Calculated properties

At the HSE03 level, NbPt6Ga intermetallic in P4/mmm shows a theoretical bandgap of 0.0 eV. According to DFT (LDA), molybdenum arsenide (MoAs) in Cmcm (at the lattice parameters of NbAs) has a theoretical bandgap of 0.0 eV. At the hybrid DFT (HSE06) level, RuSn2ZrBa4O12 in R-3m shows a theoretical bandgap of 2.3 eV. At the HSE06+D3 level, tetragonal CHN (4 GPa) shows a theoretical bandgap of 7.7 eV. According to DFT (PBEsol), IrPd2 in I4/mmm (at 12 GPa) has a theoretical bandgap of 0.0 eV. At the DFT (PBEsol) level, rubidium rhenium oxide (RbReO4) in I41/a (+2% equibiaxial strain in (100)) shows a theoretical bandgap of 4.3 eV. At the hybrid DFT (HSE06) level, silver zinc gallium oxide (AgZn2GaO4) in I-42m (4 GPa) shows a theoretical bandgap of 1.6 eV. At the PBEsol+DMFT level, FeRu6Zn intermetallic in P4/mmm shows a theoretical bandgap of 0.0 eV.